Calculated properties

DFT-r2SCAN predicts that N on an O site at the (101) twin boundary of monoclinic HfO$_2$ (substitutional on O, 3.2 Å off the boundary plane, supercell charge -1, area per solute 0.82 nm²) (remark: not checked against measurements; no finite-size charge correction) has a solute segregation energy, referenced to a substitutional site in bulk HfO$_2$ (negative values favour segregation) of 0.03 eV.